The (100) surface plane of TiCoNiSi6 (No. 107) (5.5-Å-thick slab) was studied in PET-OMat-S (machine-learned potential), where its surface energy γ equals 1.4 J m⁻².
The (110) surface of Heusler TiAlRu2 (Fm-3m) (4.3 Å film) was studied in GGA-PBEsol, where its surface energy γ equals 2.6 J m⁻².
Within vdW-DF-cx, the (11-20) surface plane of wurtzite indium phosphide (No. 186) (6.3-Å-thick slab) (remark: doubtful: it includes the strain energy of another functional's geometry) is found to have a surface energy γ of 0.7 J m⁻². Measurements on InP (F-43m) find a surface energy of 0.86 J/m² ((110) face, fracture surface energy).
Within GGA-PBE, the (110) surface plane of MoReS2Te2 (No. 44) (15.1-Å-thick slab) (remark: doubtful: it includes the strain energy of another functional's geometry) is found to have a surface energy γ of 0.4 J m⁻².
Within PET-OMAD-S (machine-learned potential), the (110) surface plane of Zr5Te4 (No. 87) (7.6-Å-thick slab) is found to have a surface energy γ of 0.6 J m⁻².
The (0001) surface plane of D019 Ti3Sn (9.5-Å-thick slab) was studied in AM05 (remark: doubtful: it includes the strain energy of another functional's geometry), where its surface energy γ equals 1.8 J m⁻².
The (010) surface plane of WTiO4 (No. 65) (13.7-Å-thick slab) was studied in PET-OMAD-S (machine-learned potential), where its surface energy γ equals 0.9 J m⁻².
The (10-10) surface plane of TaSiC2 (No. 186) (11.1-Å-thick slab) was studied in GGA-PBE, where its surface energy γ equals 1.5 J m⁻².
Within GGA-PBEsol, the (100) surface plane of TiNbSi2 (No. 71) (3.6-Å-thick slab) (remark: doubtful: it includes the strain energy of another functional's geometry) is found to have a surface energy γ of 2.2 J m⁻².
The (110) surface plane of aluminum nitride (No. 216) (6.2-Å-thick slab) was studied in GGA-PBE, where its surface energy γ equals 2.2 J m⁻².
Within r2SCAN+D3(BJ), the (10-11) surface plane of dibarium nitride (No. 166) (13.4-Å-thick slab) (remark: doubtful: it includes the strain energy of another functional's geometry) is found to have a surface energy γ of 0.4 J m⁻².
The (11-20) surface plane of ZrNb3C4 (No. 166) (6.4-Å-thick slab) was studied in PET-OMAD-S (machine-learned potential), where its surface energy γ equals 3.3 J m⁻².
Within r²SCAN, the (11-20) surface plane of Ni2AsSb (No. 187) (9.4-Å-thick slab) is found to have a surface energy γ of 1.0 J m⁻².
The (100) surface of Li4Mg (C2/m) (6.8 Å film) was studied in SevenNet-0 (machine-learned potential), where its surface energy γ equals 0.4 J m⁻².
The (101) surface plane of CoPtSi4 (No. 123) (9.6-Å-thick slab) was studied in DFT-LDA (remark: doubtful: it includes the strain energy of another functional's geometry), where its surface energy γ equals 1.3 J m⁻².
Within GGA-PBE, the (110) surface plane of Zr2TiN3 (No. 139) (6.8-Å-thick slab) is found to have a surface energy γ of 1.3 J m⁻².
The (111) surface plane of Pt3Hg (No. 221) (4.6-Å-thick slab) was studied in r2SCAN+rVV10 (remark: doubtful: it includes the strain energy of another functional's geometry), where its surface energy γ equals 1.5 J m⁻².
Within GGA-PBE, the (101) surface plane of cobalt distannide (No. 140) (6.1-Å-thick slab) (remark: doubtful: it includes the strain energy of another functional's geometry) is found to have a surface energy γ of 0.6 J m⁻².
The (111) surface plane of L12 cerium trialuminide (9.9-Å-thick slab) was studied in PET-OMat-S (machine-learned potential), where its surface energy γ equals 1.0 J m⁻².
Within vdW-DF2, the (0001) surface plane of TiTa2 (No. 164) (8.5-Å-thick slab) (remark: doubtful: it includes the strain energy of another functional's geometry) is found to have a surface energy γ of 2.5 J m⁻².
The (010) surface plane of SnGe2SeTe2 (No. 156) (8.5-Å-thick slab) was studied in vdW-DF (remark: doubtful: it includes the strain energy of another functional's geometry), where its surface energy γ equals 0.2 J m⁻².
Within GGA-PBEsol, the (11-20) surface plane of MnFe3 (No. 187) (6.1-Å-thick slab) (remark: doubtful) is found to have a surface energy γ of 4.1 J m⁻².
Within WC, the (100) surface plane of HfNi2Si2 (No. 139) (7.4-Å-thick slab) (remark: doubtful: it includes the strain energy of another functional's geometry) is found to have a surface energy γ of 2.6 J m⁻².
Within GGA-PBEsol, the (010) surface plane of PtNiGe (No. 59) (11.0-Å-thick slab) is found to have a surface energy γ of 1.8 J m⁻².